Calculations on NaICl4 [C2/m] with r2SCAN yield a crystallographic density D<sub>x</sub> of 2.75 g cm⁻³, an E<sub>compound</sub> − E<sub>competing</sub> phases of 30 meV/atom and an E<sub>coh</sub> of 2.12 eV atom⁻¹.
Calculations on Li<sub>3</sub>Ca<sub>2</sub>SbO<sub>6</sub> [C2/m, monoclinic] with r²SCAN+rVV10 yield a crystallographic density D<sub>x</sub> of 3.86 g cm⁻³, an E<sub>compound</sub> − E<sub>competing</sub> phases of 29 meV/atom and an E<sub>coh</sub> of 4.87 eV atom⁻¹.
With r²SCAN+U, we obtain for Na<sub>2</sub>NiF<sub>6</sub> [Fm-3m, cubic] a crystallographic density D<sub>x</sub> of 3.45 g cm⁻³ and an E<sub>compound</sub> − E<sub>competing</sub> phases of 33 meV/atom.
Calculations on RaPdF6 [R-3] with r2SCAN yield a crystallographic density D<sub>x</sub> of 6.24 g cm⁻³, an E<sub>compound</sub> − E<sub>competing</sub> phases of -221 meV/atom and an E<sub>coh</sub> of 3.95 eV atom⁻¹.